{"formula": "Y6Pt2Zn", "sg": "Immm", "xc": "r²SCAN", "unscreened free-carrier plasma energy ħω_p [eV]": 1.72, "minimum principal-axis bare plasma energy ħω_p,min [eV]": 1.64, "position of the lowest plasmon resonance [eV]": 12.29, "localised surface plasmon Q factor (−ε1/ε2) for 633 nm light": 0.19, "solar absorptance at zero transmittance [%]": 43, "visible light transmittance of a 10 nm film [%]": 29}
{"formula": "Sc4PdInGa2", "sg": "R-3m", "xc": "r²SCAN", "unscreened free-carrier plasma energy ħω_p [eV]": 3.56, "position of the lowest plasmon resonance [eV]": 13.15, "solar absorptance at zero transmittance [%]": 47, "visible light transmittance of a 10 nm film [%]": 29, "hyperbolic spectral bandwidth Δ(ħω) [eV]": 0.00, "absorptive part ε2 of the interband dielectric function averaged from 800 to 2500 nm": 27}
{"formula": "tetragonal Ca1 Ga4 Y1", "sg": "No. 119", "xc": "r²SCAN", "unscreened free-carrier plasma energy ħω_p [eV]": 4.41, "minimum principal-axis bare plasma energy ħω_p,min [eV]": 3.91, "position of the lowest plasmon resonance [eV]": 13.68, "solar absorptance at zero transmittance [%]": 49, "visible light transmittance of a 10 nm film [%]": 32, "hyperbolic spectral bandwidth Δ(ħω) [eV]": 0.00}
{"formula": "orthorhombic Nb1 W14 Zr1", "sg": "No. 65", "xc": "r²SCAN", "unscreened free-carrier plasma energy ħω_p [eV]": 6.39, "minimum principal-axis bare plasma energy ħω_p,min [eV]": 6.26, "position of the lowest plasmon resonance [eV]": 15.53, "localised surface plasmon Q factor (−ε1/ε2) for 633 nm light": 0.09, "solar absorptance at zero transmittance [%]": 37, "visible light transmittance of a 10 nm film [%]": 19}
{"formula": "Nb5Al4", "sg": "P63/mcm", "xc": "r²SCAN", "unscreened free-carrier plasma energy ħω_p [eV]": 2.72, "minimum principal-axis bare plasma energy ħω_p,min [eV]": 2.51, "position of the lowest plasmon resonance [eV]": 18.40, "localised surface plasmon Q factor (−ε1/ε2) for 633 nm light": 0.04, "solar absorptance at zero transmittance [%]": 42, "visible light transmittance of a 10 nm film [%]": 24}
{"formula": "tetragonal Hf5 Nb1 Zn4", "sg": "No. 123", "xc": "r²SCAN", "unscreened free-carrier plasma energy ħω_p [eV]": 3.48, "minimum principal-axis bare plasma energy ħω_p,min [eV]": 1.74, "position of the lowest plasmon resonance [eV]": 16.63, "solar absorptance at zero transmittance [%]": 44, "visible light transmittance of a 10 nm film [%]": 20, "hyperbolic spectral bandwidth Δ(ħω) [eV]": 0.00}
{"formula": "tetragonal B4 Ca1 Ir4", "sg": "No. 86", "xc": "r²SCAN", "unscreened free-carrier plasma energy ħω_p [eV]": 3.06, "minimum principal-axis bare plasma energy ħω_p,min [eV]": 1.73, "position of the lowest plasmon resonance [eV]": 21.57, "solar absorptance at zero transmittance [%]": 52, "visible light transmittance of a 10 nm film [%]": 25, "hyperbolic spectral bandwidth Δ(ħω) [eV]": 0.10}
{"formula": "tetragonal Hf2 Ir1 Mn1", "sg": "No. 123", "xc": "r²SCAN", "unscreened free-carrier plasma energy ħω_p [eV]": 4.46, "minimum principal-axis bare plasma energy ħω_p,min [eV]": 3.72, "position of the lowest plasmon resonance [eV]": 16.20, "solar absorptance at zero transmittance [%]": 47, "visible light transmittance of a 10 nm film [%]": 17, "hyperbolic spectral bandwidth Δ(ħω) [eV]": 0.00}
{"formula": "cubic Co1 Ga12 Y4", "sg": "No. 229", "xc": "r²SCAN", "unscreened free-carrier plasma energy ħω_p [eV]": 3.80, "position of the lowest plasmon resonance [eV]": 14.38, "localised surface plasmon Q factor (−ε1/ε2) for 633 nm light": 0.04, "solar absorptance at zero transmittance [%]": 35, "visible light transmittance of a 10 nm film [%]": 15, "absorptive part ε2 of the interband dielectric function averaged from 800 to 2500 nm": 56}
{"formula": "tetragonal Ba1 P1 Ta1", "sg": "No. 129", "xc": "r²SCAN+rVV10", "unscreened free-carrier plasma energy ħω_p [eV]": 2.59, "minimum principal-axis bare plasma energy ħω_p,min [eV]": 1.31, "position of the lowest plasmon resonance [eV]": 11.88, "solar absorptance at zero transmittance [%]": 58, "visible light transmittance of a 10 nm film [%]": 43, "hyperbolic spectral bandwidth Δ(ħω) [eV]": 0.00}
{"formula": "Ca2GeN", "sg": "Cmcm", "xc": "r²SCAN", "unscreened free-carrier plasma energy ħω_p [eV]": 4.02, "minimum principal-axis bare plasma energy ħω_p,min [eV]": 0.54, "position of the lowest plasmon resonance [eV]": 2.69, "width of the transparent window on the high-energy side of the plasmon [eV]": 0.00, "solar absorptance at zero transmittance [%]": 50, "visible light transmittance of a 10 nm film [%]": 46}
{"formula": "tetragonal Ag1 Ba1 Cu1 Sb2", "sg": "No. 119", "xc": "r²SCAN+rVV10", "unscreened free-carrier plasma energy ħω_p [eV]": 2.61, "position of the lowest plasmon resonance [eV]": 11.90, "solar absorptance at zero transmittance [%]": 53, "visible light transmittance of a 10 nm film [%]": 29, "hyperbolic spectral bandwidth Δ(ħω) [eV]": 0.00, "absorptive part ε2 of the interband dielectric function averaged from 800 to 2500 nm": 17}
{"formula": "monoclinic Al2 Pd2 Pt3", "sg": "No. 12", "xc": "r²SCAN", "unscreened free-carrier plasma energy ħω_p [eV]": 4.92, "minimum principal-axis bare plasma energy ħω_p,min [eV]": 4.59, "localised surface plasmon Q factor (−ε1/ε2) for 633 nm light": 0.25, "solar absorptance at zero transmittance [%]": 37, "visible light transmittance of a 10 nm film [%]": 24, "hyperbolic spectral bandwidth Δ(ħω) [eV]": 0.00}
{"formula": "tetragonal Ag2 Au1 Zn1", "sg": "No. 139", "xc": "r²SCAN", "unscreened free-carrier plasma energy ħω_p [eV]": 8.22, "minimum principal-axis bare plasma energy ħω_p,min [eV]": 7.60, "localised surface plasmon Q factor (−ε1/ε2) for 633 nm light": 5.2, "solar absorptance at zero transmittance [%]": 13, "visible light transmittance of a 10 nm film [%]": 47, "hyperbolic spectral bandwidth Δ(ħω) [eV]": 0.00}
{"formula": "cubic Ir1 O6 Ra2 Sc1", "sg": "No. 225", "xc": "r²SCAN", "unscreened free-carrier plasma energy ħω_p [eV]": 1.72, "position of the lowest plasmon resonance [eV]": 0.95, "width of the transparent window on the high-energy side of the plasmon [eV]": 0.79, "solar absorptance at zero transmittance [%]": 78, "visible light transmittance of a 10 nm film [%]": 68, "absorptive part ε2 of the interband dielectric function averaged from 800 to 2500 nm": 0.45}
{"formula": "orthorhombic La1 Pt4 Zn1", "sg": "No. 65", "xc": "r²SCAN", "unscreened free-carrier plasma energy ħω_p [eV]": 5.27, "minimum principal-axis bare plasma energy ħω_p,min [eV]": 4.60, "localised surface plasmon Q factor (−ε1/ε2) for 633 nm light": 0.04, "solar absorptance at zero transmittance [%]": 40, "visible light transmittance of a 10 nm film [%]": 22, "absorptive part ε2 of the interband dielectric function averaged from 800 to 2500 nm": 30}
{"formula": "orthorhombic Al2 Ta1", "sg": "No. 63", "xc": "r²SCAN", "unscreened free-carrier plasma energy ħω_p [eV]": 4.45, "minimum principal-axis bare plasma energy ħω_p,min [eV]": 3.61, "position of the lowest plasmon resonance [eV]": 18.20, "solar absorptance at zero transmittance [%]": 45, "visible light transmittance of a 10 nm film [%]": 22, "hyperbolic spectral bandwidth Δ(ħω) [eV]": 0.00}
{"formula": "trigonal As1 C1 Hf1 Nb1", "sg": "No. 164", "xc": "r²SCAN", "unscreened free-carrier plasma energy ħω_p [eV]": 3.18, "position of the lowest plasmon resonance [eV]": 20.98, "solar absorptance at zero transmittance [%]": 45, "visible light transmittance of a 10 nm film [%]": 27, "hyperbolic spectral bandwidth Δ(ħω) [eV]": 0.00, "absorptive part ε2 of the interband dielectric function averaged from 800 to 2500 nm": 41}
{"formula": "monoclinic As1 Ir2 La6 Se3", "sg": "No. 12", "xc": "r²SCAN+rVV10", "unscreened free-carrier plasma energy ħω_p [eV]": 1.90, "minimum principal-axis bare plasma energy ħω_p,min [eV]": 1.30, "position of the lowest plasmon resonance [eV]": 11.64, "solar absorptance at zero transmittance [%]": 64, "visible light transmittance of a 10 nm film [%]": 48, "hyperbolic spectral bandwidth Δ(ħω) [eV]": 0.00}
{"formula": "cubic YSn₃", "xc": "r²SCAN", "unscreened free-carrier plasma energy ħω_p [eV]": 7.66, "position of the lowest plasmon resonance [eV]": 13.95, "localised surface plasmon Q factor (−ε1/ε2) for 633 nm light": 0.74, "solar absorptance at zero transmittance [%]": 23, "visible light transmittance of a 10 nm film [%]": 16, "absorptive part ε2 of the interband dielectric function averaged from 800 to 2500 nm": 47}
{"formula": "orthorhombic Ir1 Nb2 Ti1", "sg": "No. 40", "xc": "r²SCAN", "unscreened free-carrier plasma energy ħω_p [eV]": 4.07, "minimum principal-axis bare plasma energy ħω_p,min [eV]": 3.91, "position of the lowest plasmon resonance [eV]": 13.55, "localised surface plasmon Q factor (−ε1/ε2) for 633 nm light": 0.16, "solar absorptance at zero transmittance [%]": 35, "visible light transmittance of a 10 nm film [%]": 12}
{"formula": "tetragonal Ag2 Al2 Ca1", "sg": "No. 139", "xc": "r²SCAN", "unscreened free-carrier plasma energy ħω_p [eV]": 6.65, "minimum principal-axis bare plasma energy ħω_p,min [eV]": 5.66, "position of the lowest plasmon resonance [eV]": 11.24, "localised surface plasmon Q factor (−ε1/ε2) for 633 nm light": 0.72, "solar absorptance at zero transmittance [%]": 26, "visible light transmittance of a 10 nm film [%]": 33}
{"formula": "hexagonal Ir1 Rh1 Si2 Zn4", "sg": "No. 187", "xc": "r²SCAN", "unscreened free-carrier plasma energy ħω_p [eV]": 5.72, "minimum principal-axis bare plasma energy ħω_p,min [eV]": 2.45, "position of the lowest plasmon resonance [eV]": 17.99, "solar absorptance at zero transmittance [%]": 49, "visible light transmittance of a 10 nm film [%]": 38, "hyperbolic spectral bandwidth Δ(ħω) [eV]": 0.36}
{"formula": "Sc2PdSi3", "sg": "P6/mmm", "xc": "r²SCAN", "unscreened free-carrier plasma energy ħω_p [eV]": 3.35, "position of the lowest plasmon resonance [eV]": 16.15, "solar absorptance at zero transmittance [%]": 48, "visible light transmittance of a 10 nm film [%]": 23, "hyperbolic spectral bandwidth Δ(ħω) [eV]": 0.00, "absorptive part ε2 of the interband dielectric function averaged from 800 to 2500 nm": 22}
{"formula": "hexagonal Co3 Si2 Sr1", "sg": "No. 191", "xc": "r²SCAN", "unscreened free-carrier plasma energy ħω_p [eV]": 4.12, "minimum principal-axis bare plasma energy ħω_p,min [eV]": 2.30, "position of the lowest plasmon resonance [eV]": 16.22, "localised surface plasmon Q factor (−ε1/ε2) for 633 nm light": 0.19, "solar absorptance at zero transmittance [%]": 44, "visible light transmittance of a 10 nm film [%]": 38}
{"formula": "orthorhombic Ru4 Ta3 Zn1", "sg": "No. 47", "xc": "r²SCAN", "unscreened free-carrier plasma energy ħω_p [eV]": 3.44, "minimum principal-axis bare plasma energy ħω_p,min [eV]": 2.30, "position of the lowest plasmon resonance [eV]": 16.96, "solar absorptance at zero transmittance [%]": 45, "visible light transmittance of a 10 nm film [%]": 16, "hyperbolic spectral bandwidth Δ(ħω) [eV]": 0.00}
{"formula": "tetragonal Pd6 W1 Zn1", "sg": "No. 123", "xc": "r²SCAN", "unscreened free-carrier plasma energy ħω_p [eV]": 2.55, "minimum principal-axis bare plasma energy ħω_p,min [eV]": 1.84, "position of the lowest plasmon resonance [eV]": 21.78, "solar absorptance at zero transmittance [%]": 36, "visible light transmittance of a 10 nm film [%]": 10, "hyperbolic spectral bandwidth Δ(ħω) [eV]": 0.00}
{"formula": "monoclinic In5 Zr1", "sg": "No. 8", "xc": "r²SCAN", "unscreened free-carrier plasma energy ħω_p [eV]": 5.03, "minimum principal-axis bare plasma energy ħω_p,min [eV]": 4.43, "position of the lowest plasmon resonance [eV]": 12.16, "localised surface plasmon Q factor (−ε1/ε2) for 633 nm light": 0.36, "solar absorptance at zero transmittance [%]": 29, "visible light transmittance of a 10 nm film [%]": 11}
{"formula": "tetragonal Cu1 Ga2 La1 Ni1", "sg": "No. 129", "xc": "r²SCAN", "unscreened free-carrier plasma energy ħω_p [eV]": 4.56, "minimum principal-axis bare plasma energy ħω_p,min [eV]": 3.45, "position of the lowest plasmon resonance [eV]": 13.25, "localised surface plasmon Q factor (−ε1/ε2) for 633 nm light": 0.50, "solar absorptance at zero transmittance [%]": 37, "visible light transmittance of a 10 nm film [%]": 36}
{"formula": "monoclinic Au2 Cu8 Ge1", "sg": "No. 12", "xc": "r²SCAN", "unscreened free-carrier plasma energy ħω_p [eV]": 5.83, "minimum principal-axis bare plasma energy ħω_p,min [eV]": 5.11, "localised surface plasmon Q factor (−ε1/ε2) for 633 nm light": 0.87, "solar absorptance at zero transmittance [%]": 26, "visible light transmittance of a 10 nm film [%]": 29, "hyperbolic spectral bandwidth Δ(ħω) [eV]": 0.00}
{"formula": "Pd2TaAl", "sg": "P4/mmm", "xc": "r²SCAN", "unscreened free-carrier plasma energy ħω_p [eV]": 6.29, "minimum principal-axis bare plasma energy ħω_p,min [eV]": 5.65, "position of the lowest plasmon resonance [eV]": 17.39, "localised surface plasmon Q factor (−ε1/ε2) for 633 nm light": 0.52, "solar absorptance at zero transmittance [%]": 37, "visible light transmittance of a 10 nm film [%]": 39}
{"formula": "monoclinic Br4 Ca1 La1", "sg": "No. 15", "xc": "r²SCAN+rVV10", "unscreened free-carrier plasma energy ħω_p [eV]": 1.75, "minimum principal-axis bare plasma energy ħω_p,min [eV]": 0.08, "position of the lowest plasmon resonance [eV]": 1.21, "threshold photon energy ħω_ib for interband absorption [eV]": 0.39, "width of the transparent window on the high-energy side of the plasmon [eV]": 0.15, "solar absorptance at zero transmittance [%]": 81}